{"formula": "SrLaFeGeO6", "sg": "Cm", "xc": "r²SCAN+U", "largest atom-resolved magnetic moment [μB]": 3.98, "magnetisation μ0M [T]": 0.00, "energy change from FM to the most stable non-FM ordering [meV per magnetic atom]": -39.3}
{"formula": "Na2BaFeO5", "sg": "P4/nmm", "xc": "r²SCAN+U", "calculated density [g/cc]": 4.39}
{"formula": "CNS2F5", "sg": "P-1", "xc": "r²SCAN+D4", "calculated density [g/cc]": 2.29, "E_hull (compound itself excluded from the hull) [meV atom⁻¹]": 325}
{"formula": "LuPtGe", "sg": "Pnma", "case": "wavelength: 633, thickness: 10", "xc": "r²SCAN", "CIELAB chroma": 4, "solar absorptance αs (flat surface) [%]": 49, "T_vis (10 nm film) [%]": 33, "width of the hyperbolic energy window [eV]": 0.00}